Ta2B (ditantalum boride) in I4/mcm, (101) face, Ta-terminated, with B beneath / DFT (r2SCAN) / surface formation energy: 3.36 J/m²
polar orthorhombic hafnium oxide in Pca2_1, substitutional Sr on the Hf site / hybrid DFT (HSE06) (remark: the host may rearrange around Sr_Hf(+2); the host may rearrange around Sr_Hf(+1)) / (+2/+1) CTL above the VBM: 0.56 eV / (+2/+1) CTL below the CBM: 5.53 eV
B6Co21Ge2(100) in Fm-3m, terminated by a half-occupied layer of Ge, with B beneath / DFT (r2SCAN) / isotropic surface stress f (tensile positive): 1.1 N/m
Al2As3Ga in Cc, interstitial H / r2SCAN with HSE06 band edges / (+1/−1) CTL above the VBM: 0.91 eV / (+1/−1) CTL below the CBM: 1.17 eV
Ag2Al2TeS3 in C2, F on S's site, site 4c at 0.25 0.29 0.7 / r2SCAN with HSE06 band edges / (+1/−1) CTL above the VBM: 1.94 eV / (+1/−1) CTL below the CBM: 0.66 eV
Ba3MoN3(0001) in P6_3/m, Ba3MoN3-terminated, with Ba3MoN3 beneath / r2SCAN+rVV10 / isotropic surface stress f (tensile positive): 1.2 N/m
cubic scandium oxide in Ia-3, substitutional Mn on the Sc site, 24d site (0.29, 0, 0.25) / hybrid DFT (HSE06) / zero-phonon transition energy for hole capture by the q = -1 defect: 3.00 eV / E_rel (h⁺ capture at q = -1): 1.45 eV / mean phonon energy Eph for capture of a hole by the -1 charge state: 62 meV / lower bound on the electron–phonon coupling strength (Huang–Rhys S) for hole capture at defect charge -1: 23.6 / classical activation energy for non-radiative capture of a hole by the defect with charge -1: 0.41 eV / Eem (radiative h⁺ capture, initial charge -1): 1.54 eV
ordered CuAlSe1.5S0.5 in C2, substitutional vanadium on the Cu site / DD-RSH-CAM / (+1/0) CTL above the VBM: 2.53 eV / (+1/0) CTL below the CBM: 0.68 eV / (0/−1) CTL above the VBM: 2.97 eV / (0/−1) CTL below the CBM: 0.24 eV
C12H8Cl2FeN4 in P21/c, (010) surface, ending in N over H, CH, N and C, from the bulk band edges / r2SCAN+rVV10 / electron affinity: 4.11 eV
La4O12Zr3 in P1, Zr interstitial / DD-RSH-CAM / (+4/+3) CTL above the VBM: 4.51 eV / (+4/+3) CTL below the CBM: 2.06 eV / (+3/+2) CTL above the VBM: 4.86 eV / (+3/+2) CTL below the CBM: 1.70 eV / (+2/+1) CTL above the VBM: 4.95 eV / (+2/+1) CTL below the CBM: 1.62 eV
bixbyite In2O3 in Ia-3, vacancy of In next to a vacancy of O / PBE0 (remark: the host may rearrange around v_In–v_O(+2)) / binding energy (V_In^{0} + V_O^{+2} → (V_In-V_O)^{+2}, energy released on pairing): 1.34 eV
α-aluminum fluoride(10-10), F-terminated, with AlF beneath, from the bulk band edges / DFT (r2SCAN) / ionization potential: 11.93 eV
Be2PN3 in Cmc21, N and P on each other's sites, charge: 0 / DFT (r2SCAN) / formation energy of a pair of neighbouring anti-site defects: 9.86 eV
Pr2Ni2Cd in P4/mbm, (110) surface, ending in Pr over 2 Cd / DFT (r2SCAN) / vacuum work function: 3.00 eV
Cd2K3O6Sb in C2/m, substitutional Li on the Cd site / r2SCAN with HSE06 band edges (remark: further charges may be stable) / zero-phonon line energy E_ZPL for capture of an electron by the defect with charge 0: 2.33 eV / relaxation energy for electron capture in charge state 0: 1.06 eV / mean phonon energy ħω for electron capture at q = 0: 51 meV / lower bound on the electron–phonon coupling strength (Huang–Rhys S) for electron capture at defect charge 0: 20.7 / classical activation energy for non-radiative electron capture by a centre of charge 0: 0.39 eV / Eem (radiative e⁻ capture, initial charge 0): 1.28 eV
Si3N4, Li migration by the interstitial mechanism, β-phase, charge +1 / RPA+ on r2SCAN's orbitals (remark: this method missed its lab check) / migration energy Em parallel to [0 0 1]: 0.03 eV